Calculated properties

Q: What does DFT-PBEsol give for MnScBiFeO₆ (R3) (remark: doubtful: the cell and its end members may not have kept one structure)?
A: The formation energy referenced to the R3̄ phases of MnBi₂FeO₆ and MnSc₂FeO₆ is 23.80 meV per atom.